* α-Al$_2$O$_3$, N in an interstitial position ($\mathrm{N_{i}}$), charge +2, spin 1/2, about C1 symmetry, nucleus: Al with 6 O at 1.84 to 2.03 Å, 2.6 Å from the atom with the most spin: r2SCAN on HSE06 geometries (remark: a lower, rearranged state exists) quadrupole coupling eQVzz/h of ²⁷Al 4.68 MHz, net spin on the atom (in its Voronoi cell) 0.005 electrons